First-principles data

aqueous Si–N bond cleavage in Si(NH₂)(OH)₂-NHSiH₃ (Si3N4 cluster model) by H2O with the assistance of NH₃ (explicit solvation by 3 further H2O, 1 mol dm⁻³ etchant, by an associative mechanism) was studied in r2SCAN-D4/SMD//B3LYP-D4 (remark: this method missed its lab check; the change with temperature is unreliable; ωB97M-V's Si-N barriers are far below those from measured etch rates), where its log10(k_Eyring/s⁻¹) per bond at 80 °C with 1 mol/L etchant equals 5.3. Within r2SCAN-D4/SMD//B3LYP-D4, the aqueous cleavage of the Si-H bond of SiH(CH3)2-H (a cluster model of hydrogen-rich SiC or SiCO) by HF (explicit solvation by 3 extra waters, 1 molar etchant, direct channel, not via an adduct) (remark: this method missed its lab check; the change with temperature is unreliable) is found to have a log10(k_Eyring/s⁻¹) per bond at 80 °C with 1 mol/L etchant of -2.7. Within LC-ωPBE-D3(BJ)/SMD//B3LYP-D4, the aqueous oxidation of the Si-Si bond of Si(OH)3-SiH2SiH3 (a cluster model of silicon) by H2O2 (3 further explicit waters, etchant at 1 mol/L, multistep oxidation) (remark: this method missed its lab check; the change with temperature is unreliable) is found to have a log10(k_Eyring/s⁻¹) per bond at 80 °C with 1 mol/L etchant of -8.2. Within ωB97M-V/C-PCM//B3LYP-D4, Zn-O bond cleavage in Zn(OH)(H₂O)₂-OIn(OH)₂(H₂O) (a cluster model for In, Ga, Zn or Sn oxides such as IGZO or ITO) by aqueous HCl (via initial addition of the incoming ligand to the metal, 1 M etchant as a preformed complex, 3 added explicit waters) (remark: this method missed its lab check; the change with temperature is unreliable; the metal has fewer neighbors than in many solids, so may react far more easily than its film; the metal may hold too few waters; ωB97M-V's barriers on metals are below measured ones; forms with a further bridge, which can be much lower, were left out) is found to have a base-10 logarithm of the per-bond Eyring rate in s⁻¹ at 80 °C and a pre-associated etchant concentration of 1 mol L⁻¹ of 6.9. Within ωB97M-V/C-PCM//B3LYP-D4, H₃PO₄-mediated Al–O bond scission in the Al₂O₃ model cluster Al(OH)F(H₂O)-OAl(OH)₂(H₂O) in water (1 M etchant, 3 more waters treated explicitly, bond from the metal to the incoming group forms first) (remark: this method missed its lab check; the change with temperature is unreliable; the metal has fewer neighbors than in many solids, so may react far more easily than its film; the metal may hold too few waters; ωB97M-V's barriers on metals are below measured ones; forms with a further bridge, which can be much lower, were left out) is found to have a log10(k_Eyring/s⁻¹) per bond at 80 °C with 1 mol/L etchant of 2.2 and a log10(k_Eyring/s⁻¹) per bond at 160 °C with 1 mol/L etchant of 4.0. the Si(OSiH₃)(OH)₂-CH₃ + H2O reaction (aqueous, NH₃-assisted, Si-C cleavage, low-k OSG cluster model) (explicit solvation by 3 further H2O, 1 mol dm⁻³ etchant, by an associative mechanism) was studied in LC-ωPBE-D3(BJ)/SMD//B3LYP-D4 (remark: this method missed its lab check; the change with temperature is unreliable), where its log10(k_Eyring/s⁻¹) per bond at 80 °C with 1 mol/L etchant equals -12.3. the Ti-N bond-breaking reaction in wet etching of an oxidized titanium nitride surface (modeled as the cluster TiF₃-NH₂) by aqueous HCl (via initial addition of the incoming ligand to the metal, 1 M etchant as a preformed complex, 3 added explicit waters) was studied in ωB97M-V/C-PCM//B3LYP-D4 (remark: this method missed its lab check; the change with temperature is unreliable; the metal has fewer neighbors than in many solids, so may react far more easily than its film; the metal may hold too few waters; ωB97M-V's barriers on metals are below measured ones), where its base-10 logarithm of the per-bond Eyring rate in s⁻¹ at 80 °C and a pre-associated etchant concentration of 1 mol L⁻¹ equals 3.2. Within r2SCAN-D4/SMD//B3LYP-D4, HCl-mediated In–N bond scission in the InN model cluster In(NH₂)₂(NH₃)-NHIn(NH₂)₂(NH₃) in water (via initial addition of the incoming ligand to the metal, 1 M etchant as a preformed complex, 3 added explicit waters) (remark: this method missed its lab check; the change with temperature is unreliable; the metal has fewer neighbors than in many solids, so may react far more easily than its film; the metal may hold too few waters; ωB97M-V's barriers on metals are below measured ones; forms with a further bridge, which can be much lower, were left out) is found to have a base-10 logarithm of the per-bond Eyring rate in s⁻¹ at 80 °C and a pre-associated etchant concentration of 1 mol L⁻¹ of 4.0. Within PBE0-D3(BJ)/SMD//B3LYP-D4, HF-mediated Si–Ge bond scission in the SiGe model cluster Si(GeH₃)(OH)F-GeH₃ in water (explicit solvation by 3 further H2O, 1 mol dm⁻³ etchant, by an associative mechanism) (remark: this method missed its lab check; the change with temperature is unreliable; ωB97M-V's barriers for Ge and SiGe are far above those from measured etch rates) is found to have a log10(k_Eyring/s⁻¹) per bond at 80 °C with 1 mol/L etchant of 2.0. the aqueous cleavage of the Mo-N bond of MoO2(OH)-NHMoO2OH (a cluster model of the oxidised surface of a nitride of Mo) by HF (3 further explicit waters, etchant at 1 mol/L, a path on which the metal first binds the new group) was studied in PBE0-D3(BJ)/SMD//B3LYP-D4 (remark: this method missed its lab check; the change with temperature is unreliable; the metal has fewer neighbors than in many solids, so may react far more easily than its film; the metal may hold too few waters; ωB97M-V's barriers on metals are below measured ones; forms with a further bridge, which can be much lower, were left out), where its log10(k_Eyring/s⁻¹) per bond at 80 °C with 1 mol/L etchant equals 9.1. low-k OSG Si-C scission by 2 HF (aqueous, cluster model Si(OH)₂F-CH₃) (associative mechanism, 3 additional explicit waters, preformed etchant complex at 1 mol/L) was studied in DLPNO-CCSD(T)/CBS//B3LYP-D4 plus ωB97M-V/SMD solvation (remark: this method missed its lab check; the change with temperature is unreliable; B3LYP-D4 and ωB97M-V disagree, so the saddle may be misplaced), where its base-10 logarithm of the per-bond Eyring rate in s⁻¹ at 80 °C and a pre-associated etchant concentration of 1 mol L⁻¹ equals -10.1. H₃PO₄-mediated Zr–O bond scission in the ZrO₂ model cluster Zr(OH)₃-OZr(OH)₃ in water (etchant at 1 mol/L, no additional explicit waters, path with prior binding of the new group to the metal) was studied in LC-ωPBE-D3(BJ)/SMD//B3LYP-D4 (remark: this method missed its lab check; the change with temperature is unreliable; the metal has fewer neighbors than in many solids, so may react far more easily than its film; the metal may hold too few waters; ωB97M-V's barriers on metals are below measured ones; forms with a further bridge, which can be much lower, were left out), where its log10(k_Eyring/s⁻¹) per bond at 80 °C with 1 mol/L etchant equals 4.7 and its log10(k_Eyring/s⁻¹) per bond at 160 °C with 1 mol/L etchant equals 6.2.